Within r²SCAN+rVV10, PtPd3As8 (R-3) is found to have a cell volume per atom of 18.0 A^3/atom.
Within DFT (r2SCAN), Hf12Ba5N18 (P-31m) is found to have a cell volume per atom of 14.5 A^3/atom.